Calculated properties

compound, symmetry, method, density [g/cm³], cohesive energy [eV/atom]
MgB4C2N2, Cmce, DFT (r2SCAN), 2.28, 6.38